DFT results

We ran optB88-vdW//r²SCAN+rVV10 on the reaction O-H* + Mo(PhEt)2 → O-Mo(PhEt)(PhEt·H)* (Mo(PhEt)2 = bis(ethylbenzene)molybdenum) on dried non-crystalline SiO₂ featuring exposed, strained Si sites and free OH groups at an areal density of 1.4 nm⁻² (1.45 nm² cell) (remark: r2SCAN+rVV10 missed its lab check on barriers; a lower path may exist; one patch of a glass that a learned potential made; the slab has a lower form) and found that its activation barrier (from the adsorbed state) is 1.61 eV and its transition-state energy (relative to the separated reactants) is 0.24 eV.